First-principles data

CaGaPb [P6_3/mmc] by AM05 => DOS near E_F (about ±0.4 eV) 0.166 states/eV per atom